According to r2SCAN+rVV10 on rescaled r2SCAN geometries, N trapped at a vacancy in Ta (Im-3m) (N next to 6 Ta) (remark: not checked against measurements) has a binding energy E_b between the vacancy and the N interstitial (zero-point vibrations omitted, positive if binding is favourable) of 0.33 eV and a vacancy trap binding energy for the nitrogen interstitial (attraction positive, r2SCAN ZPVE included) of 0.33 eV. At the RPBE on rescaled r2SCAN geometries level, N bound to the Ti vacancy in TiC (titanium monocarbide) (No. 225) (N coordination: 5 Ti, host C off-site) (remark: not checked against measurements; the lowest interstitial has a host atom off its site, which may take a high barrier to reach; in the undisturbed crystal it would dissolve less, bind to vacancies much more strongly and perhaps move faster; the lone vacancy reconstructs, with host C displaced off the lattice sites) shows a binding energy E_b between the vacancy and the N interstitial (zero-point vibrations omitted, positive if binding is favourable) of 2.81 eV and a vacancy trap binding energy for the nitrogen interstitial (attraction positive, r2SCAN ZPVE included) of 2.81 eV.